LAK on r2SCAN geometries predicts that an O atom (bonded to 2 In and 2 Zn; 3.72 Å from the defect) at interstitial H (charge -1; as a hydroxyl; nearest metals Ga at 2.5 Å, Zn at 2.5 Å, In at 2.7 Å, Zn at 3.0 Å and In at 3.1 Å) in amorphous InGaZnO4 of low density (5.24 g/cm³) (remark: such values missed their lab check; a learned potential made the glass; it may ionize in a larger cell; metals trap two of the electrons, and in HSE06 such forms are almost never as stable as charge +1; includes a lasting rearrangement of the glass) has an oxygen-17 quadrupolar coupling C_Q of -1.67 MHz.